Computed values

r2SCAN shifted to the HSE06 gap predicts that cubic ZnN₂O₆ (Pa3̄) has a refractive index at long wavelengths of 1.68, an electronic permittivity of 2.81, a refractive index at 589 nm of 1.70, a Abbe number of 40, an onset of direct absorption at 1 per μm of 5.62 eV and a calculated onset above band gap of 0.10 eV.
r²SCAN gives tetragonal AlNi₆Ti (P4/mmm) a Curie temperature of 33 K, a mean field temperature of 38 K, a Curie Weiss temperature of 38 K and a magnon bandwidth of 230 meV.